First-principles data

- clean TiN(100), surface N atom (bonded to 5 Ti, and to C of the adsorbate; level with the adsorbate-free surface's top heavy atom) beside intact adsorbed CF2, coverage 0.86 per nm²: r2SCAN ΔSCF on r2SCAN+rVV10 geometries (remark: its lab check passed, but had no case like this) core-level N 1s binding energy (from the Fermi level, calibrated to one measured line) 397.92 eV, core-level N 1s binding-energy shift (relative to the substrate's own line) 0.70 eV, initial-state part of the N 1s shift (relative to the substrate's own line) 0.22 eV, final-state (screening) part of the N 1s shift (relative to the substrate's own line) 0.48 eV
- monoclinic HfO2(001) between TaN(001) electrodes, N atom (bonded to 1 Ta at 1.97 Å and 2 Hf at 2.02 to 2.08 Å; 0.2 Å from the defect's centre; 1.9 Å into the monoclinic HfO2(001) from the electrode's outer plane) at an O vacancy (2.0 Å into the monoclinic HfO2(001) from the electrode's outer plane) in a stack: r2SCAN ΔSCF (remark: atoms' shifts narrowly missed their lab check; one small model of the interface; the stack has a lower, rebuilt form; atoms move off their sites) core-level N 1s binding energy (from the Fermi level, calibrated to one measured line) 396.62 eV, core-level N 1s binding-energy shift (relative to the mean line inside the electrode without the defect) -1.09 eV
- β-Si3N4 (0001) facet functionalized with OH at 6.0/nm² and NH at 6.0/nm², N atom (in C11H24N3Zr; bonded to 2 C and Zr; N-C 1.45 Å, N-Zr 2.11 Å) of reacted ZrCp(NMe2)3 (turned into C11H24N3Zr (with H from the slab, on O)), coverage 0.67 per nm²: r2SCAN ΔSCF on r2SCAN+rVV10 geometries (remark: its lab check passed, but had no case like this; the surface is metastable, as it has a lower form; other products may be lower) core-level N 1s binding energy (from the vacuum level of the adsorbate-free surface, calibrated to one measured line) 402.59 eV, core-level N 1s binding-energy shift (relative to the substrate's own line) -0.24 eV, initial-state part of the N 1s shift (relative to the substrate's own line) -0.51 eV, final-state (screening) part of the N 1s shift (relative to the substrate's own line) 0.27 eV
- AlN(10-10) with 1 ML of NH2 on Al and 1 ML of H on N (1 ML = one per top-layer atom of that element), surface N atom (bonded to H and Al, and to Si of the adsorbate; accepting an H bond from N, donating an H bond to N; level with the adsorbate-free surface's top heavy atom) beside the adsorbed product of the step N-H* + SiH3(NiPr2) → N-SiH3* + HNiPr2, coverage 1.08 per nm²: r2SCAN ΔSCF on r2SCAN+rVV10 geometries (remark: its lab check passed, but had no case like this; the product may have lower forms) core-level N 1s binding energy (from the vacuum level of the adsorbate-free surface, calibrated to one measured line) 401.46 eV, core-level N 1s binding-energy shift (relative to the substrate's own line) 0.60 eV, initial-state part of the N 1s shift (relative to the substrate's own line) -0.07 eV, final-state (screening) part of the N 1s shift (relative to the substrate's own line) 0.67 eV
- hydroxylated hexagonal La2O3(0001) with a surface OH concentration of 10.0 × 10¹⁴ cm⁻², N atom (in C7H12NOZr; bonded to 2 C and Zr; accepting an H bond from O) of the adsorbed product of the step O-Zr(C5H5)(NMe2)2* + H2O → O-Zr(C5H5)(NMe2)(OH)* + HNMe2 (earlier: ZrCp(NMe2)3 binds at O-H and loses NMe2 as HNMe2), coverage 0.83 per nm²: HSE06 ΔSCF on r2SCAN+rVV10 geometries (remark: its lab check passed, but had no case like this; one of several forms of this termination; the surface is metastable, as it has a lower form; the product may have lower forms; a little less sure, as it converged slowly) core-level N 1s binding energy (from the vacuum level of the adsorbate-free surface, calibrated to one measured line) 400.93 eV
- hydroxylated m-ZrO2(-111) at a bridging OH coverage of 4.5 nm⁻², N atom (in C4H13HfN2O; bonded to 2 C and Hf, and to Zr of the surface) of the adsorbed product of the step O-Hf(NMe2)3* + H2O → O-Hf(NMe2)2(OH)* + HNMe2 (earlier: Hf(NMe2)4 binds at O-H and loses NMe2 as HNMe2), coverage 0.75 per nm²: r2SCAN ΔSCF on r2SCAN+rVV10 geometries (remark: its lab check passed, but had no case like this; the product may have lower forms) core-level N 1s binding energy (from the vacuum level of the adsorbate-free surface, calibrated to one measured line) 402.65 eV
- clean GaAs(110), N atom (bonded to 2 C and Hf, and to Ga of the surface; one of 2 alike) of intact adsorbed Hf(NMe2)4, coverage 0.74 per nm²: PBEsol ΔSCF on r2SCAN+rVV10 geometries (remark: its lab check passed, but had no case like this) core-level N 1s binding energy (from the vacuum level of the adsorbate-free surface, calibrated to one measured line) 403.84 eV
- distorted cubic TaN(100) without adsorbates, N atom (bonded to 2 C and Hf, and to Ta of the surface; N-C 1.47 Å, N-Hf 2.29 Å, N-surface Ta 2.30 Å; one of 2 alike) of intact adsorbed Hf(NMe2)4, coverage 0.65 per nm²: RPBE ΔSCF on r2SCAN+rVV10 geometries (remark: its lab check passed, but had no case like this; the thin slab distorts; the surface is metastable, as it has a lower form; the slab is probably too thin, so it may be 0.4 eV off; the hole is probably overscreened in this small cell) core-level N 1s binding energy (from the Fermi level, calibrated to one measured line) 399.20 eV, core-level N 1s binding-energy shift (relative to the substrate's own line) 0.75 eV
- clean GaN(10-10), surface N atom (bonded to 3 Ga, and to C of the adsorbate; 0.1 Å below the adsorbate-free surface's top heavy atom) beside intact adsorbed Mo(CO)6, coverage 1.01 per nm²: r2SCAN ΔSCF on r2SCAN+rVV10 geometries (remark: its lab check passed, but had no case like this) core-level N 1s binding energy (from the vacuum level of the adsorbate-free surface, calibrated to one measured line) 402.89 eV, core-level N 1s binding-energy shift (relative to the substrate's own line) 1.10 eV, initial-state part of the N 1s shift (relative to the substrate's own line) 0.81 eV, final-state (screening) part of the N 1s shift (relative to the substrate's own line) 0.29 eV
- Ge(100)-p(2×2) (clean, buckled dimers), N atom (bonded to 3 H, and to Ge of the surface) of intact adsorbed NH3, coverage 0.78 per nm²: PBEsol ΔSCF on r2SCAN+rVV10 geometries core-level N 1s binding energy (from the vacuum level of the adsorbate-free surface, calibrated to one measured line) 406.00 eV
- clean NiSi(010) slab (Miller indices referred to the Pnma cell with b shortest), N atom (bonded to 2 H and C, and to Si of the surface) of intact adsorbed MeNH2, coverage 0.89 per nm²: RPBE ΔSCF on r2SCAN+rVV10 geometries (remark: its lab check passed, but had no case like this; the thin slab distorts; the surface is metastable, as it has a lower form) core-level N 1s binding energy (from the Fermi level, calibrated to one measured line) 401.00 eV
- adsorbate-free Al (111) facet, N atom (bonded to O and N) of intact adsorbed N2O, coverage 0.91 per nm²: r2SCAN ΔSCF on r2SCAN+rVV10 geometries (remark: its lab check passed, but had no case like this; at best metastable, as a reacted form is lower) core-level N 1s binding energy (from the Fermi level, calibrated to one measured line) 398.71 eV
- nitrogen-containing SiO2 on the ±(0001) surfaces of 4H-SiC, N atom (bonded to 4 Si at 1.80 to 1.92 Å; 4.2 Å from the defect's centre; 1.0 Å into the amorphous SiO2 from the interface at the Si face (0001) of 4H-SiC) at an O vacancy (charge +2; 3.9 Å into the amorphous SiO2 from the interface at the Si face (0001) of 4H-SiC) in a stack: r2SCAN ΔSCF on HSE06 geometries (remark: atoms' shifts narrowly missed their lab check; one small model of the interface; not converged with the cell's size) core-level N 1s binding energy (from the valence band maximum of 4H-SiC, calibrated to one measured line) 398.75 eV
- clean In0.5Ga0.5As(110), N atom (bonded to 2 H and C, and to Ga of the surface) of intact adsorbed aniline, coverage 0.69 per nm²: r2SCAN ΔSCF on r2SCAN+rVV10 geometries (remark: its lab check passed, but had no case like this; the alloy is an ordered stand-in) core-level N 1s binding energy (from the vacuum level of the adsorbate-free surface, calibrated to one measured line) 405.29 eV
- OH/H-terminated Si(100)-(2×1) (one of each per dimer, all OH on the same side of the dimer row), N atom (in C6H19AlN3; bonded to H, 2 C and Al) of reacted Al(NMe2)3 (turned into C6H19AlN3 (with H from the slab, on O)), coverage 0.85 per nm²: PBEsol ΔSCF on r2SCAN+rVV10 geometries (remark: its lab check passed, but had no case like this; the surface is metastable, as it has a lower form; other products may be lower) core-level N 1s binding energy (from the vacuum level of the adsorbate-free surface, calibrated to one measured line) 405.84 eV
- α-cristobalite SiO2(101) with 2.4 OSiMe3 and 2.4 OH per nm², N atom (in a molecule with no bond to the surface; bonded to 2 C and Hf; one of 3 alike) of intact adsorbed HfCp(NMe2)3, coverage 0.61 per nm²: HSE06 ΔSCF on r2SCAN+rVV10 geometries (remark: its lab check passed, but had no case like this; one of several forms of this termination) core-level N 1s binding energy (from the vacuum level of the adsorbate-free surface, calibrated to one measured line) 402.13 eV